With DFT (PBEsol), we obtain for orthorhombic AgAu4Pt(010) surface (Cmc2_1) (7.4 Å film) (remark: doubtful: the cells may differ in a second way, such as a distortion that only some of them made, so their differences needn't come from the stated change) an average DOS within approximately ±0.2 eV of the Fermi level of 0.351 states/eV per atom. Calculations on hexagonal IrCsS2 (P6_3/mmc) with DFT (PBEsol) yield an atomic volume of 21.5 A^3/atom. Calculations on a two-dimensional (2D) nanosheet of trigonal Pt2SnSe6 (P-31m) (1 layer) with DFT (r2SCAN) yield an ionisation energy of 6.10 eV. Calculations on the neutral Se self-interstitial (Se_i) in tetragonal Li4SSe (P4/mmm) (48-atom cell, from the pure elements) with hybrid DFT (HSE06) (remark: doubtful: it includes the strain energy of another functional's geometry) yield an E_f of 1.79 eV.